DFT results

Task: estimate the LC-ωPBE-D3(BJ)/SMD//B3LYP-D4 result for Si–Si bond rupture in aqueous medium with HF2⁻ as the etching species (silicon represented by the cluster SiH(SiH3)2–SiH3) (2 additional explicit H₂O, etchant at 1 mol L⁻¹, associative reaction path) (remark: this method missed its lab check).
Answer: Gibbs energy of activation at 25 °C taken as the largest increase from the reactants or any preceding minimum 120.7 kJ/mol and log10 of the Eyring rate constant per bond (s⁻¹) at 25 °C and 1 M etchant -8.4

Task: estimate the DD-PBE0 result for fluorine substituting for oxygen in amorphous gallium zinc oxide with Ga:Zn = 2:1 (site-averaged value) (remark: a learned potential made the glass; not checked against measurements).
Answer: energy change on filling the oxygen vacancy from ½F2 (charge 0 before and +1 after, Fermi level at the conduction band edge, negative if favourable) -3.50 eV and energy change on filling the oxygen vacancy from ½F2 (charge +2 before and +1 after, Fermi level at the conduction band edge, negative if favourable) -5.51 eV

Task: estimate the optB88-vdW//rev-vdW-DF2 result for the reaction RuCl2(CO)3* → RuCl(CO)3* + Cl* on Ru/Si-terminated CsCl-type RuSi(110) precovered with 4.1 I per nm² (0.97 nm² cell) (remark: the same calculation in rev-vdW-DF2 missed its lab check on clean surfaces' barriers; any barrier to entering the layer is left out).
Answer: apparent activation energy relative to the gas-phase reactant -1.13 eV

Q: What does r²SCAN on r²SCAN+rVV10 geometries give for 2H-MoSe2 (P63/mmc) with Mn on 4.17% of the Mo sites (6.7×10²⁰ cm⁻³) (bulk layered crystal, periodic array of neutral dopants, at the undoped r2SCAN+rVV10 lattice, site symmetry mm2, no spin-orbit coupling) (remark: not checked against measurements; another form is close in energy, and other methods may prefer it)?
A: The shift on doping of the fourth-lowest level into which the conduction band edge splits (majority spin) is 0.111 eV, the spectral weight of the fourth-lowest level into which the conduction band edge splits (majority spin) is 19 %, the shift on doping of the fifth-lowest level into which the conduction band edge splits (majority spin) is 0.246 eV and the spectral weight of the fifth-lowest level into which the conduction band edge splits (majority spin) is 13 %.

Q: What does r²SCAN+rVV10 with PBEsol's Born charges and ε∞ give for rocksalt MgO with 1 Sc_Mg and 1 N_O per 16 f.u. (lowest-energy ordering found, zero-stress cell, space group I4mm, pseudocubic lattice parameters a ≤ b ≤ c, single domain at 0 K under fixed strain) (remark: not checked against measurements; r2SCAN+rVV10 misses the rise in permittivity seen in real (Be,Mg)O films)?
A: The effective dielectric constant along the c axis over a ±1 MV/cm field range is 11.0, the induced dipole moment per unit volume along c in a 1 MV/cm field is 0.88 μC/cm² and the volumetric capacitive energy density at 1 MV cm⁻¹ along c is 0.44 J/cm³.

Q: What does r²SCAN+rVV10 give for a C atom (bonded to O and 2 C; one of 2 alike) of intact adsorbed acetylacetone (enol) on amine-functionalized monoclinic HfO2(001) bearing 3.8 bridging NH2 and 3.8 bridging OH groups per square nanometer (θ = 0.95 nm⁻²) (remark: the surface is metastable, as it has a lower form; at best metastable, as a reacted form is lower)?
A: The length of the C–O bond is 1.32 Å, the shortest C–C bond is 1.37 Å, the C-C bond length (max) is 1.48 Å and the height z (z = 0 at the top heavy atom of the adsorbate-free surface) is 2.7 Å.

Q: What does r²SCAN ΔSCF on r²SCAN+rVV10 geometries give for a surface Y atom (bonded to 5 O, and to F and O of the adsorbate; 1.6 Å below the adsorbate-free surface's top heavy atom) beside the adsorbed product of the step OH* + CF3COOH → O2CCF3* + H2O on hydroxylated bixbyite Y2O3(111), with 3.1 bridging OH per nm² (coverage 0.52 per nm²) (remark: its lab check passed, but had no case like this; the product may have lower forms; less sure for a transition metal in a compound)?
A: The E_B(Y 3d5/2) − E_B(substrate Y 3d5/2) is 0.27 eV, the initial-state term of ΔE_B(Y 3d5/2) relative to the substrate line is 0.26 eV and the final-state relaxation term in BE(Y 3d5/2) − BE(substrate Y 3d5/2) is 0.01 eV.

Task: estimate the HSE06 result for a Ge dangling bond (backed by two Si and one Ge) with N in place of the Ge near the interface of SiO2 on relaxed Si0.25Ge0.75(001) (located in Si0.25Ge0.75, interface 1 at a distance of 0.9 Å) (remark: one site in one model; one charge is only metastable; this method missed its lab check).
Answer: E_t − E_v (0/-1), Si0.25Ge0.75 0.90 eV and E_t − E_v (0/-2), Si0.25Ge0.75 0.86 eV

Task: estimate the r2SCAN result for interstitial O in amorphous Ga-Zn oxide (Ga:Zn = 1:5) (at a site where it rests at charge 0 as a peroxide ion, with O bonded to Zn at 2.02 Å, Zn at 2.03 Å, Zn at 2.10 Å, and O bonded to Zn at 1.96 Å, Zn at 2.16 Å) (remark: a learned potential made the glass; not checked against measurements, and a related check on crystals missed; a single hole may be bound too weakly; one site in one model; includes a lasting rearrangement of the glass).
Answer: (0/-1) level's depth below the conduction band minimum 1.02 eV and (0/-1) level relative to the valence band maximum 0.26 eV

Q: What does LDA give for an α-In2Se3-type monolayer of GaInSeTe2 with Te-Ga-Se-In-Te stacking from the bottom (polar AbBaC form on its own relaxed cell, reference the polar form with the fourfold metal on the bottom side) (remark: not checked against measurements; the gap closes away from the polar form, so it's sensitive to the k-mesh)?
A: The relative energy with respect to the polar structure is 24.36 meV per 5-atom cell.

Task: estimate the r²SCAN on HSE06 geometries result for a substitutional Au impurity neighboring the vanadium interstitial in Si (charge 0, spin 1, about C3v symmetry, nucleus: Si with 3 Si at 2.34 to 2.41 Å, 1 Au at 2.44 Å and 1 V at 2.74 Å, 2.74 Å from the atom with the most spin, mean of 3 alike) (remark: the isotropic part lacks core polarization).
Answer: isotropic hyperfine interaction with the ²⁹Si nucleus 28.5 MHz and anisotropic ²⁹Si hyperfine constant b (A∥ = a + 2b) 3.92 MHz

Task: estimate the PBEsol result for the Σ11 (113) symmetric tilt grain boundary about the [1-10] axis in fluorite CoSi2, with Cl substituting for Si (solute coverage of 1.07 nm⁻²) (remark: not checked against measurements).
Answer: segregation energy at the most favourable site relative to the corresponding bulk CoSi2 site, negative if bound -0.81 eV

Q: What does r2SCAN give for solute Be atoms in trigonal NV2 (P-31m, trigonal) (rich limits from the elemental reference phases or the onset of spontaneous vacancy formation, neglecting secondary compound phases) (remark: not checked against measurements)?
A: The equilibrium interstitial diffusion activation energy Q in the V-rich limit, measured from its lowest-energy site is 3.05 eV and the equilibrium interstitial diffusion activation energy Q in the N-rich limit, measured from its lowest-energy site is 4.22 eV.

Task: estimate the HSE06 (partly with r²SCAN force constants) + T-matrix and Boltzmann transport result for N on the Te site in TeZn (charge state -1, free-carrier scattering neglected, defect concentration 1 × 10²⁰ cm⁻³) (remark: the same calculation in r2SCAN missed its lab check on dopants that give free carriers; the defect's scattering is probably a little low).
Answer: average rate of phonon scattering by defects at 0.5 THz 0.12 ns⁻¹, average rate of phonon scattering by defects at 1 THz 2.9 ns⁻¹, average rate of phonon scattering by defects at 1.5 THz 28 ns⁻¹ and average rate of phonon scattering by defects at 2 THz 96 ns⁻¹

Task: estimate the r²SCAN+rVV10 result for the band of the bend of CH bonded to two C and Hf (mixed with the C-C stretch of CH bonded to two C and Hf; the 4th highest in wavenumber of 6 such; 4 modes per cell) at the reacting site after the step O-H* + HfCp2Me2 → O-Hf(C5H5)2Me* + CH4 on α-cristobalite SiO2(101) with 4.9 single silanols per nm² (1.6 nm² cell) (remark: such values missed their lab check in r2SCAN+rVV10; the product may have lower forms).
Answer: lowest harmonic normal-mode frequency within the band 1030 cm⁻¹ and maximum harmonic wavenumber among the band's modes 1040 cm⁻¹

Task: estimate the r2SCAN result for a recoil event initiated on the antimony sublattice of cubic GaSb (F-43m, cubic) (13.1 eV PKA bonded to 4 Ga, 144-atom supercell, 0 K, recoil along [0.75 0.4 1], 54° from the direction to a bonded neighbor, impact parameter 1.4 Å relative to the Sb atom 4.1 Å ahead, single trajectory) (remark: not checked against measurements).
Answer: stored energy of the relaxed damage 1.40 eV

Q: What does RPBE//rev-vdW-DF2 give for the reaction SiH3N(CH3)2* → SiH2N(CH3)2* + H* on Si-terminated PtSi(011) (axes b < a < c) precovered with 17.7 Pt per nm² (1.58 nm² cell) (remark: the saddle has no imaginary mode on a rigid slab; it binds differently on the clean surface)?
A: The difference in gas-referenced transition-state energy between the covered and clean surfaces (covered − clean) is -0.29 eV.

Q: What does r²SCAN ΔSCF give for an In atom (neighbours O at 2.10, 2.15, 2.20 and 2.20 Å; H at 1.82 Å; nearest metal Zn at 3.28 Å; 1.82 Å from the defect) at an O vacancy holding two H (charge 0; as two H on metals; the missing O was bonded to 3 In; nearest metals In at 1.8 Å, In at 2.3 Å, In at 2.4 Å, In at 3.1 Å and In at 3.3 Å) in amorphous In-Zn oxide (In:Zn = 5:1) (remark: not checked against measurements; a learned potential made the glass)?
A: The In 3d BE shift vs. mean In BE of the defect-free film is 0.39 eV.

Task: estimate the r2SCAN result for an O atom (bonded to 2 In and 1 Zn; 2.75 Å from the defect) at interstitial H (charge -1; as H on metal; nearest metals In at 1.9 Å, In at 2.5 Å, In at 2.5 Å, Zn at 2.5 Å and Ga at 2.7 Å) in amorphous multicomponent oxide with In, Ga and Zn cations in a mole ratio of 2:1:3 (remark: not checked against measurements; a learned potential made the glass; usually not the lowest form at this charge; without the cell's charged background, about 0.2 eV higher per unit of positive charge; with the core hole its sign may differ).
Answer: initial-state ΔBE(O 1s) vs. the O mean in the defect-free film -0.57 eV and change in the atom's initial-state O 1s binding energy on introducing the defect -0.06 eV

Task: estimate the rev-vdW-DF2 result for an ordered monolayer of the amine C18H39N (R-NH2 → RNH2*, R = octadecyl) on bare β-Ga2O3(010) (2.91 molecules per nm², 2 per cell) (remark: not checked against measurements; the uncoated surface has a lower, rebuilt form; includes a rearrangement of the surface).
Answer: ΔE_rxn per molecule (vs uncoated surface + gas, negative if favourable) -3.07 eV and energy change per unit area on reaction of the gas with the uncoated surface (negative if energy is released) -8.9 eV/nm²

Task: estimate the r²SCAN on HSE06 geometries result for S on the C site neighboring Ti on the Si site in 4H-CSi (4H polytype, charge 0, spin 1, on the quasi-cubic site of C and the quasi-cubic site of Si, about C3v symmetry, nucleus: C with 4 Si at 1.87 to 1.89 Å, 4.06 Å from the atom with the most spin, mean of 6 alike) (remark: in a test radical the isotropic part was over 25% off the all-electron value).
Answer: ¹³C isotropic hyperfine parameter a_iso 7.63 MHz and dipolar ¹³C hyperfine coupling constant T (A∥ = a_iso + 2T) 0.46 MHz

Q: What does HSE06 on r²SCAN+rVV10 geometries give for a freestanding (001)-oriented monoclinic Hf0.5Zr0.5O2 (P21/c) thin film with a thickness of 6 cation layers (alternating Hf/Zr layers, coverage of 2 HF per 27 Å² surface cell on each side) (remark: not checked against measurements; sensitive to the arrangement of H; the k-mesh can miss a band edge)?
A: The electron affinity χ at the face with the lower vacuum level is 2.81 eV.

Q: What does DD-PBE0 on HSE06 geometries give for a substitutional Nb impurity in cubic diamond (C) (charge 0, spin 1/2, about D2d symmetry, nucleus: C with 4 C at 1.49 to 1.56 Å, 2.6 Å from the atom with the most spin, mean of 8 alike)?
A: The ¹³C isotropic hyperfine parameter a_iso is 36.6 MHz, the dipolar ¹³C hyperfine coupling constant T (A∥ = a_iso + 2T) is 1.85 MHz and the site spin magnetisation (Voronoi-cell integration) is 0.017 electrons.

Q: What does harmonic transition-state theory on r²SCAN+rVV10//rev-vdW-DF2 give for the reaction Hf(NH3)I3* → Hf(NH3)I2* + I* on Hf/N-terminated HfN(100) (remark: the same calculation in rev-vdW-DF2 missed its lab check on barriers)?
A: The log10 of the forward rate constant in s⁻¹ at 200 °C is 10.4, the log10 of the forward rate constant in s⁻¹ at 300 °C is 10.8, the log10 of the forward rate constant in s⁻¹ at 400 °C is 11.0 and the log10 of the reverse rate constant in s⁻¹ at 300 °C, per site at unit coverages is 10.4.